r²SCAN+rVV10 on rescaled PBEsol geometries run on Co [P63/mmc], (0001) cleavage through a layer of substitutional Zn on Co sites, 4.78 Zn per nm² or 1 per 4 primitive cells of the plane, neutral cell, cut between atomic planes 1.98 Å apart (remark: the same calculation in PBEsol missed its lab check) finished: change in relaxed work of separation per Zn atom (bulk-to-surface segregation energy, negative if embrittling) = -0.75 eV, relaxed (W_sep − W_sep,pure)/W_sep,pure = -11.2 %
LDA on rescaled PBEsol geometries run on Al [Fm-3m], [010] step on the (100) surface, unreconstructed, one layer high, from the vicinal (401) surface with terraces 8.0 Å wide (remark: the same calculation in r2SCAN+rVV10 missed its lab check; not converged with the slab's thickness or the k-mesh) finished: formation energy per step-edge period = 231 meV, step line energy = 58.0 meV/Å
PBEsol ΔSCF on r²SCAN+rVV10 geometries run on hydroxylated anatase TiO2(001) at a terminal OH coverage of 4.7 nm⁻², C atom (in C6H15O3Ti; bonded to 3 H and C; one of 4 alike) of the adsorbed product of the step O-Ti(OiPr)3* + H2O → O-Ti(OH)(OiPr)2* + iPrOH (earlier: Ti(OiPr)4 binds at O-H and loses OiPr as iPrOH), coverage 0.78 per nm² (remark: its lab check passed, but had no case like this; the real surface's full reconstruction is left out; the product may have lower forms) finished: C 1s XPS binding energy referred to the vacuum level of the surface before adsorption and calibrated to a single measured peak = 289.95 eV
r2SCAN run on P at the Σ3 (111)[1-10] symmetric tilt grain boundary in bcc W, one solute atom per 0.70 nm² (remark: this method missed its lab check) finished: solute segregation energy to the lowest-energy site from a substitutional site in bulk W (negative if bound) = -2.90 eV
PBEsol run on polar o-ZrO2 co-doped on the cation sublattice with In (3.12%) and Nb (3.12%), stress-free, one quasi-random Zr30InNbO64 cell, uniform polarization reversal with the polar and spacer layers swapping roles (remark: not checked against measurements) finished: energy of the polarization-reversed state with respect to the starting state, for a fixed dopant arrangement = -0.3 meV per formula unit, c-axis spontaneous polarization, half the polarization change on switching = 54.2 μC/cm²
LAK + Boltzmann transport with a constant mean free path run on NbRuB [Pmma], r2SCAN structure, axes b < c < a (remark: not checked against measurements) finished: orbital contribution to the transverse MR ratio (3-axis avg., B·λ = 100 T·nm) = 1.7 %, orbital contribution to the transverse MR ratio (3-axis avg., B·λ = 1000 T·nm) = 53 %, longitudinal orbital magnetoresistance Δρ/ρ at Bℓ = 100 T nm, averaged over three axes = 0.72 %, longitudinal orbital magnetoresistance Δρ/ρ at Bℓ = 1000 T nm, averaged over three axes = 12 %
r²SCAN+rVV10 run on bare Cu(111), tetrakis(tert-butoxo)hafnium adsorbed on a full inhibitor layer of ethanol (bound by EtOH → C2H5O* + ½ H2; 4.7 per nm²), less one molecule per cell,, 1.48 nm² cell (remark: not checked against measurements) finished: molecular E_ads, negative for exothermic adsorption = -0.97 eV
PBE0-D3(BJ)//ωB97X-D3(BJ) run on gas-phase abstraction Ru(CH2CHCHCH2)(PhEt) + CH3 → Ru(cyclo[C(CH2CH2)CHCHCHCHCH])(CH2CHCHCH2) + CH4, PhEt: ethylbenzene (remark: the same calculation in ωB97M-V missed its lab check on transition metals' reaction enthalpies) finished: reaction enthalpy ΔHr (298 K) = -18.3 kJ mol⁻¹